Computed values

GdIn4 [P21/m]; MACE-MPA-0 (machine-learned potential); mean atomic volume: 26 Å3/atom
PuTl3 [Pm-3m]; CHGNet 0.3.0 (machine-learned potential); mean atomic volume: 29 Å3/atom
FeRuPt4Ni4 [P4mm]; PET-OMat-S (machine-learned potential); mean atomic volume: 13 Å3/atom
ZnCu2Ti [P4/mmm]; PBEsol+DMFT; largest paramagnetic-state d-shell local moment at long times: 0.382 Bohr magnetons; largest equal-time local magnetic moment of any d shell: 1.708 Bohr magnetons; QP mass enhancement: 1.276
RuMn4Hf5 [P4/mmm]; PBEsol (remark: without LO-TO splitting); highest phonon wavenumber at q = 0 (without LO–TO splitting): 229 cm^-1
Zn2BaRb2S4 [C2/m]; PBEsol; mean atomic volume: 28 Å3/atom
YCaSe2 [R-3m], under biaxial strain of +4.5% in the (0001) plane; LAK; mean atomic volume: 27 Å3/atom
SrCa3Po4 [Pm-3m], +0.5% biaxial strain in the (110) plane; HSE06; mean atomic volume: 37 Å3/atom
Ca2Fe2Cu [Immm]; PBEsol (remark: not the ground state); mean atomic volume: 19 Å3/atom
C4H12I4N2 [P-1], under 3 GPa; r2SCAN+D3(BJ); harmonic mean of the directional hole effective masses: 1.190 m_e
Al3CuAs2Te2 [P-4m2]; PBEsol (remark: doubtful); low-frequency dielectric constant: 12
Al3Ga4P2As5 [Imm2]; PET-OMAD-S (machine-learned potential); formation energy: -0.4 eV per atom